formula & system & method & remark & lower bound on log₁₀ of the uptake rate on bare SiGe relative to that on SiO₂ (T = 500 °C) & lower bound on log₁₀ of the uptake rate on bare SiGe relative to that on SiO₂ (T = 600 °C) & upper limit of log10(uptake rate on bare SiGe / uptake rate on SiO₂) at 500 °C & upper limit of log10(uptake rate on bare SiGe / uptake rate on SiO₂) at 600 °C \\
\hline
bare Si0.5Ge0.5(100), with buckled dimers (p(2×2)) versus amorphous SiO2 with 4.1 OH per nm² & initial uptake of Si3H8 with no inhibitor, precursor pressure of 10 Pa & transition-state theory on rev-vdW-DF2//r²SCAN+rVV10 (no better than guessing on published processes) & this method missed its lab check on sticking probabilities; first steps on ideal surfaces, not a film's selectivity; one patch of a glass that a learned potential made; the limits are for a further step that takes 1 s or no time; the slab has a lower form; this approach missed its lab check on selectivity & 6.3 & 4.3 & 7.9 & 7.0 \\